DFT results

According to TASK, Sb3AlSe2S2Te2 (Cm) has an electron effective mass of 0.38 electron masses. According to HISS, LiLuZn (P-62m) has a calculated band gap of 0.00 eV. According to PBEsol, MgCdPd₃Si (R3m) (uniaxial [1-100] strain of +1.6%, laterally clamped) has a density of states within about 0.2 eV of the Fermi level of 0.216 states/eV per atom, an energy relative to the unstrained cell of 2.688 meV/atom and a uniaxial stress, positive in tension of 3.288 GPa. At the HSE06 level, Al₂GaP₃ (P3m1) shows a calculated smallest direct gap of 3.027 eV. According to PBEsol, ZrIn₂Al (I4/mmm) (keeping the ZrIn₂Ga lattice) has a phonon-limited resistivity at 300 K of 10.9 μΩ cm. At the r²SCAN level, ordered Ba₀.₅Ca₀.₅N₂ (C2) (ε_biax = -1% in the (001) plane) shows a density of states within about 0.2 eV of the Fermi level of 0.459 states/eV per atom, an energy relative to the unstrained cell of 0.974 meV/atom and a mean in-plane stress, positive in tension of -0.950 GPa. According to PET-OMat-S (machine-learned potential), Ni₄BC (P4/mmm) (remark: without LO-TO splitting) has a highest zone-center phonon of 581 cm⁻¹. At the r²SCAN level, Ta₂NbPt (Fm-3m) shows an electron-phonon coupling constant λ of 0.914 and an electrons' mean free path at 300 K of 2.223 nm. At the r2SCAN+SOC level, In₅P₂AsBi₂ (R3m) shows a volume of 31.1 Å³ per atom. According to PBEsol, CsLiZrF6 (P312) has a static dielectric constant of 6.5. At the HISS+SOC level, CuAsS (P-3m1) shows a density of states within about 0.2 eV of the Fermi level of 0.185 states/eV per atom. According to rVV10, Hf2ZrSnSe8 (C2/m) has a lowest optical phonon at the zone centre (negative if imaginary) of 25.69 cm⁻¹. According to PBEsol, 2H delafossite CuAlO₂ has a calculated smallest direct gap of 2.521 eV. At the MS-B86bl level, CaPtPb₂O₆ (Cmmm) (remark: doubtful: the average over energy may be far from the value at the Fermi level itself, and can even change the other way) shows a density of states within about 0.2 eV of the Fermi level of 0.333 states/eV per atom. At the PBEsol level, NaGeP (R3m) shows an elastic Debye temperature of 344.6 K. At the r2SCAN+D3(BJ) level, Ca₂AlC₄ (I4/mmm) shows a density of states within about 0.2 eV of the Fermi level of 0.514 states/eV per atom. At the r²SCAN level, In3AlP2As2 (R3m) shows a formation energy of -0.43 eV per atom. According to PBEsol+DMFT, TiMoSSe₃ (P3m1) (ε_biax = -0.8% in the (0001) plane) (remark: doubtful: differences from other cells or methods may come from unequal k-meshes, smearings or other settings) has a largest instantaneous moment of a d shell of 1.481 μB and a mass enhancement of the quasiparticles of 1.075. At the SevenNet-l3i5 (machine-learned potential) level, Cu₂NiSiS₄ (I-42m) (remark: not the ground state) shows a formation energy of -0.41 eV per atom. According to PBEsol, LuMoO4F (P-1) has an electron effective mass of 1.84 electron masses. According to PET-OMAD-S (machine-learned potential), ScV₅ (Cmmm) has a lowest optical phonon at the zone centre (negative if imaginary) of 122.4 cm⁻¹. At the LDA level, ordered ZnIn₀.₅Ga₀.₅ (P4/mmm) shows a volume of 17.3 Å³ per atom. According to HSE06, Ca₄AlGa₃O₁₀ (Fmm2) has a highest zone-centre vibration of the computed cell of 796.9 cm⁻¹ and an energy of mixing from Ca2Al2O5 and Ca2Ga2O5 in the Fmmm structure of 6.541 meV/atom. According to r²SCAN, Hg₆S₃Se₂Te (P31m) has a formation energy of -0.21 eV per atom. At the PBEsol level, NiAlSn (F-43m) (remark: without LO-TO splitting) shows a highest zone-center phonon of 248 cm⁻¹. According to PET-MAD-S 1.6 (machine-learned potential), Ta₂AlC (Cm) has a volume of 14.3 Å³ per atom. According to LAK, ScAgCuSi (F-43m) (keeping the ScAgCuAl lattice) has a density of states within about 0.2 eV of the Fermi level of 0.310 states/eV per atom and a mean Fermi velocity of 7.401 10⁵ m/s. According to TASK, In₄GaAl₃As₈ (I-4m2) has an electron effective mass of 0.10 electron masses. According to PBEsol, HfMo₃N₄ (Pm-3m) (remark: doubtful: two programs disagree under PBEsol) has a formation energy of -0.64 eV per atom. According to r²SCAN, ZrRuNiMg (F-43m) (keeping the ZrRuNiIn lattice) (remark: doubtful) has a largest spin moment on one atom of 0.000 μB and a Drude plasma energy (mean over directions) of 2.372 eV. According to LDA, Sr₄ZnCdBi₄ (Cm) (ε_biax = +1.2% in the (001) plane) (remark: doubtful: the gap is so narrow that the bands may be crossed or inverted) has a calculated smallest direct gap of 0.106 eV. According to PBEsol, TiAgSn (P63/mmc) has a bulk modulus of 115 GPa.